First-principles data

Task: estimate the ωB97M-V//r²SCAN+rVV10 result for the reaction [C4H9S]* + InMe3 → Me* + [C4H9S]InMe2 (InMe3 = trimethylindium) at a full inhibitor layer of butanethiol (bound by BuSH + OH* → C4H9S* + H2O; 3.3 per nm²) on amorphous HfO2 with 6.7 OH per nm² (1.19 nm² cell) (remark: not checked against measurements; from a constrained structure, not a true saddle; one patch of a glass that a learned potential made; the products lie above the transition state).
Answer: TS energy relative to separated reactants -0.21 eV

Task: estimate the rev-vdW-DF2//r²SCAN+rVV10 result for the reaction Ru(CO)3(dmbd·H)* + H2 → RuH(CO)3* + dmbd·H2 on TiN(111), with a full layer of O in the places of the next N, and H on one O in three, carrying the product of O-H* + Ru(dmbd)(CO)3 → O-Ru(CO)3(dmbd·H)* (0.93 nm² cell) (remark: not checked against measurements; a higher saddle may lie on the way; the reference surface relaxed to a lower form).
Answer: TS energy relative to separated reactants 0.81 eV

Task: estimate the transition-state theory on rev-vdW-DF2//r²SCAN+rVV10 result for the reaction O-H* + SiH2I2 → O-SiHI2* + H2 at a full inhibitor layer of (dimethylamino)trimethylsilane (bound by SiMe3(NMe2) + H* → SiC3H9* + C2H7N; 2.8 per nm²) on OH-terminated amorphous SiO2 (4.1 OH nm⁻²) (1.45 nm² periodic slab, gas held at 10 Pa) (remark: not checked against measurements; one patch of a glass that a learned potential made; the slab has a lower form; with estimated vibrations).
Answer: base-10 logarithm of the per-site net rate in s⁻¹ at 250 °C, assuming no competing reactions -20.0, base-10 logarithm of the per-site net rate in s⁻¹ at 400 °C, assuming no competing reactions -15.7 and base-10 logarithm of the per-site net rate in s⁻¹ at 550 °C, assuming no competing reactions -13.0

Task: estimate the transition-state theory on rev-vdW-DF2//r²SCAN+rVV10 result for (cyclopentadienyl)tris(dimethylamido)zirconium adsorbed on a full inhibitor layer of (dimethylamino)trimethylsilane (bound by SiMe3(NMe2) → SiC5H14N* + ½ H2; 2.0 per nm²) on bare tungsten(110) (A = 1.48 nm² per cell) (remark: not checked against measurements; with estimated vibrations).
Answer: lg(k_des/s⁻¹), molecular desorption, T = 150 °C 12.3

Task: estimate the transition-state theory on optB88-vdW//r²SCAN+rVV10 result for tricarbonyl(trimethylenemethane)ruthenium adsorbed on a full inhibitor layer of p-toluidine (bound by toluidine → C7H8N* + ½ H2; 1.9 per nm²) on bare ruthenium(0001) (A = 1.57 nm² per cell) (remark: not checked against measurements; it binds more strongly between the inhibitors; rates may be too high at low temperature; with estimated vibrations).
Answer: Arrhenius desorption activation energy of the intact molecule at 250 °C 0.51 eV, lg(k_des/s⁻¹), molecular desorption, T = 150 °C 11.4 and lg(k_des/s⁻¹), molecular desorption, T = 250 °C 12.6

Q: What does r²SCAN+rVV10 give for the reaction Co(CO)3(NO) → Co(CO)3* + NO* at a full inhibitor layer of aniline (bound by aniline → C6H6N* + ½ H2; 5.4 per nm²) on bare copper(111) (A = 1.48 nm² per cell) (remark: not checked against measurements; a structure isn't fully relaxed; a surface atom is drawn up, over an unknown barrier; from a constrained structure, not a true saddle)?
A: The TS energy relative to separated reactants is 5.38 eV, the transition-state energy relative to the adsorbed state is 5.67 eV and the change in transition-state energy due to the inhibitor (inhibited − uninhibited, most favorable site on each) is 6.14 eV.